Computed values

We ran optB88-vdW on WNbSeSTe2 (P3m1) (remark: doubtful: it includes the strain energy of another functional's geometry) and found that its alloy formation enthalpy from the P3m1 parent compounds WNbS2Te2 and WNbSe2Te2 is 11.17 meV/atom.